{"compound": "Cs3KAu2P2", "space_group": "Pm", "method": "DFT (r2SCAN)", "mean distance from the Au site to its 2 nearest neighbours [Å]": 2.400}
{"compound": "Cs5AuO2Te", "space_group": "P4/mmm", "method": "DFT (r2SCAN)", "remark": "doubtful: two programs disagree under PBEsol", "mean distance from the Au site to its 2 nearest neighbours [Å]": 2.006}
{"compound": "AuC2N3", "space_group": "Cmcm", "method": "r²SCAN+D3(BJ)", "remark": "doubtful", "mean distance from the Au site to its 2 nearest neighbours [Å]": 1.957}
{"compound": "AuAsCO", "space_group": "P21/m", "method": "rVV10", "mean distance from the Au site to its 2 nearest neighbours [Å]": 2.548}